r2SCAN with HSE06 band edges run on beta-Ga2O3 [C2/m], Mn interstitial (Mn_i), under the most favourable growth conditions for the dopant, Δμ_Mn = -0.87 eV relative to the elemental phase (remark: a lower state may be missing; not checked against measurements) finished: formation energy (charge +2, Fermi level at VBM) = -3.38 eV, formation energy (charge +1, Fermi level at VBM) = 0.26 eV, formation energy with the Fermi level at midgap = 0.82 eV
r2SCAN with HSE06 band edges run on wurtzite BeO [P63mc], P-for-Be substitution (P_Be), at the chemical-potential limit giving the lowest formation energy, Δμ(P) = 0 eV, Δμ(Be) = -2.5 eV (elemental references) (remark: not checked against measurements) finished: formation energy (charge +1, Fermi level at VBM) = 2.08 eV, formation energy (charge 0, Fermi level at VBM) = 7.80 eV, formation energy (charge -1, Fermi level at VBM) = 13.80 eV, formation energy (charge -2, Fermi level at VBM) = 20.68 eV, formation energy with the Fermi level at midgap = 6.87 eV
r2SCAN with HSE06 band edges run on zinc-blende AlP [F-43m], Na on Al's site, in the growth that favours it most, with chemical potentials relative to the elements of -0.71 eV for Na and -1.18 eV for Al (remark: not checked against measurements) finished: formation energy (charge +2, Fermi level at VBM) = 3.31 eV, formation energy (charge -2, Fermi level at VBM) = 5.53 eV
r2SCAN with HSE06 band edges run on sinoite (Si2ON2), Mn interstitial (Mn_i), under the most favourable growth conditions for the dopant, Δμ_Mn = -0.2 eV relative to the elemental phase (remark: a lower state may be missing; an unsure finite-size correction; not checked against measurements) finished: formation energy (charge +2, Fermi level at VBM) = -3.71 eV, formation energy (charge -3, Fermi level at VBM) = 21.23 eV, formation energy (charge -4, Fermi level at VBM) = 28.16 eV, formation energy (charge -5, Fermi level at VBM) = 35.30 eV, formation energy with the Fermi level at midgap = 2.90 eV
r2SCAN with HSE06 band edges run on Ge-I, Cl interstitial (Cl_i), under the most favourable growth conditions for the dopant, Δμ_Cl = -1.37 eV relative to the elemental phase (remark: an unsure finite-size correction; a lower state may be missing; not checked against measurements) finished: formation energy (charge +1, Fermi level at VBM) = 2.89 eV, formation energy with the Fermi level at midgap = 3.27 eV
r2SCAN with HSE06 band edges run on anatase TiO2 [I41/amd], interstitial Co, in the growth that favours it most, with chemical potentials relative to the elements of 0 eV for Co (remark: a lower state may be missing; not checked against measurements) finished: formation energy (charge +4, Fermi level at VBM) = -8.32 eV, formation energy (charge +3, Fermi level at VBM) = -7.21 eV, formation energy (charge +2, Fermi level at VBM) = -5.10 eV, formation energy (charge +1, Fermi level at VBM) = -2.08 eV, formation energy with the Fermi level at midgap = -1.77 eV
r2SCAN+rVV10 with HSE06 band edges run on rhombohedral Sb2Te3 [R-3m], Mo-for-Sb substitution (Mo_Sb), at the chemical-potential limit giving the lowest formation energy, Δμ(Mo) = -0.48 eV, Δμ(Sb) = 0 eV (elemental references) (remark: an unsure finite-size correction; a lower state may be missing; not checked against measurements) finished: formation energy (charge -1, Fermi level at VBM) = 2.14 eV
HSE06 run on 3C-SiC, Al-for-C substitution (Al_C), chemical potentials referenced to the elemental phases (remark: an unsure finite-size correction; not checked against measurements) finished: formation energy (charge +5, Fermi level at VBM) = 4.31 eV
r2SCAN with HSE06 band edges run on Al3YN4 [Cm], P-for-N substitution (P_N), chemically ordered alloy, host site 2a with 4-fold Al coordination, d_avg = 2.02 Å, μ_P = 0 eV and μ_N = 0 eV vs. the elements (remark: not converged with the cell's size; not checked against measurements) finished: formation energy (charge -1, Fermi level at VBM) = 5.25 eV
r2SCAN with HSE06 band edges run on CaF2 [Fm-3m], P on Ca's site, in the growth that favours it most, with chemical potentials relative to the elements of 0 eV for P and -5.93 eV for Ca (remark: not checked against measurements) finished: formation energy (charge +2, Fermi level at VBM) = -4.54 eV, formation energy (charge +1, Fermi level at VBM) = -1.59 eV, formation energy (charge 0, Fermi level at VBM) = 3.98 eV, formation energy (charge -1, Fermi level at VBM) = 10.26 eV, formation energy (charge -2, Fermi level at VBM) = 17.00 eV, formation energy with the Fermi level at midgap = 3.14 eV
r2SCAN with HSE06 band edges run on CuAu-ordered Ga0.5Al0.5As [P-4m2], Sb-for-As substitution (Sb_As), atomically ordered alloy, growth limit most favourable to defect formation, antimony and arsenic chemical potentials of 0 and -0.43 eV, respectively, measured from the elements (remark: not checked against measurements) finished: formation energy (charge 0, Fermi level at VBM) = 0.39 eV, formation energy with the Fermi level at midgap = 0.39 eV
HSE06 run on corundum (Al2O3), Ta-for-Al substitution (Ta_Al), chemical potentials referenced to the elemental phases (remark: a hybrid suits this metal reservoir poorly; not checked against measurements) finished: formation energy (charge -2, Fermi level at VBM) = 19.87 eV
r2SCAN+rVV10 with HSE06 band edges run on h-BN [P63/mmc], interstitial W, in the growth that favours it most, with chemical potentials relative to the elements of 0 eV for W (remark: a lower state may be missing; not checked against measurements) finished: formation energy (charge +1, Fermi level at VBM) = 3.79 eV, formation energy (charge 0, Fermi level at VBM) = 6.50 eV, formation energy (charge -1, Fermi level at VBM) = 12.04 eV, formation energy (charge -2, Fermi level at VBM) = 18.40 eV, formation energy with the Fermi level at midgap = 6.50 eV
r2SCAN with HSE06 band edges run on beta-Si3N4 [P63/m], Ge-for-Si substitution (Ge_Si), at the chemical-potential limit giving the lowest formation energy, Δμ(Ge) = 0 eV, Δμ(Si) = -1.6 eV (elemental references) (remark: not checked against measurements) finished: formation energy (charge 0, Fermi level at VBM) = 1.10 eV, formation energy (charge -1, Fermi level at VBM) = 6.67 eV, formation energy (charge -2, Fermi level at VBM) = 10.46 eV, formation energy with the Fermi level at midgap = 1.10 eV
r2SCAN with HSE06 band edges run on zinc-blende ZnSe [F-43m], Ga on Zn's site, in the growth that favours it most, with chemical potentials relative to the elements of 0 eV for Ga and -0.32 eV for Zn (remark: not checked against measurements) finished: formation energy (charge +1, Fermi level at VBM) = -1.15 eV, formation energy (charge -1, Fermi level at VBM) = 3.81 eV, formation energy with the Fermi level at midgap = 0.06 eV
r2SCAN with HSE06 band edges run on ZrPbO3 [Pbam], Sr-for-Pb substitution (Sr_Pb), 4h site, 8 O nearest neighbors, mean bond length 2.73 Å, growth limit giving the lowest formation energy, Δμ(Sr) = -5.67 eV and Δμ(Pb) = -1.39 eV vs. the elemental phases (remark: not checked against measurements) finished: formation energy (charge 0, Fermi level at VBM) = -0.09 eV, formation energy (charge -1, Fermi level at VBM) = 4.06 eV, formation energy (charge -2, Fermi level at VBM) = 7.52 eV, formation energy with the Fermi level at midgap = -0.09 eV
r2SCAN with HSE06 band edges run on ferroelectric LiNbO3 [R3c], C on Nb's site, in the growth that favours it most, with chemical potentials relative to the elements of -2.35 eV for C and -7.45 eV for Nb (remark: not checked against measurements) finished: formation energy (charge +3, Fermi level at VBM) = -1.66 eV, formation energy (charge +2, Fermi level at VBM) = 0.01 eV, formation energy (charge +1, Fermi level at VBM) = 2.03 eV, formation energy (charge -1, Fermi level at VBM) = 4.53 eV, formation energy with the Fermi level at midgap = 2.02 eV
r2SCAN with HSE06 band edges run on zinc blende CdS [F-43m], Ge-for-S substitution (Ge_S), at the chemical-potential limit giving the lowest formation energy, Δμ(Ge) = 0 eV, Δμ(S) = -1.61 eV (elemental references) (remark: an unsure finite-size correction; not checked against measurements) finished: formation energy (charge +4, Fermi level at VBM) = -0.83 eV
r2SCAN+rVV10 with HSE06 band edges run on 2H-MoS2 [P63/mmc], Ru-for-Mo substitution (Ru_Mo), at the chemical-potential limit giving the lowest formation energy, Δμ(Ru) = -2.21 eV, Δμ(Mo) = -2.97 eV (elemental references) (remark: a lower state may be missing; not checked against measurements) finished: formation energy (charge -1, Fermi level at VBM) = 3.53 eV, formation energy (charge -2, Fermi level at VBM) = 5.27 eV
r2SCAN with HSE06 band edges + a polaron self-interaction correction run on cubic TiSrO3 [Pm-3m], W-for-Sr substitution (W_Sr), at the chemical-potential limit giving the lowest formation energy, Δμ(W) = 0 eV, Δμ(Sr) = -3.9 eV (elemental references) (remark: not checked against measurements) finished: formation energy (charge +3, Fermi level at VBM) = -6.29 eV
r2SCAN with HSE06 band edges run on bixbyite In2O3 [Ia-3], Mo-for-In substitution (Mo_In), 24d site, 6 oxygen neighbours, average distance 2.19 Å, growth conditions that minimize the formation energy, with molybdenum at -0.19 eV and indium at -0.02 eV relative to the pure elements (remark: a lower state may be missing; not checked against measurements) finished: formation energy (charge +3, Fermi level at VBM) = -6.73 eV, formation energy (charge +2, Fermi level at VBM) = -4.94 eV, formation energy (charge +1, Fermi level at VBM) = -2.51 eV, formation energy with the Fermi level at midgap = -2.82 eV
r2SCAN with HSE06 band edges run on ordered Ge0.25Si0.75 [P-4m2], Pt interstitial (Pt_i), chemically ordered alloy, growth conditions giving the lowest formation energy, Δμ(Pt) = -1.38 eV with respect to elemental Pt (remark: a lower state may be missing; not checked against measurements) finished: formation energy (charge 0, Fermi level at VBM) = 2.61 eV
r2SCAN with HSE06 band edges run on HfSiO4 [I41/amd], B-for-Hf substitution (B_Hf), at the chemical-potential limit giving the lowest formation energy, Δμ(B) = -4.7 eV, Δμ(Hf) = -9.45 eV (elemental references) (remark: not checked against measurements) finished: formation energy (charge +3, Fermi level at VBM) = 3.57 eV, formation energy (charge +2, Fermi level at VBM) = 4.12 eV, formation energy (charge +1, Fermi level at VBM) = 4.79 eV, formation energy (charge -1, Fermi level at VBM) = 7.18 eV, formation energy with the Fermi level at midgap = 3.56 eV
HSE06 run on baddeleyite (ZrO2), Si-for-O substitution (Si_O), Wyckoff 4e, first shell of 3 Zr + 1 O, mean neighbour distance 2.21 Å, atoms exchanged with the pure elements (remark: not checked against measurements) finished: formation energy (charge +4, Fermi level at VBM) = -5.87 eV, formation energy (charge +2, Fermi level at VBM) = 0.99 eV, formation energy (charge 0, Fermi level at VBM) = 9.69 eV, formation energy (charge -2, Fermi level at VBM) = 18.95 eV, formation energy (charge -3, Fermi level at VBM) = 24.11 eV, formation energy (charge -4, Fermi level at VBM) = 29.29 eV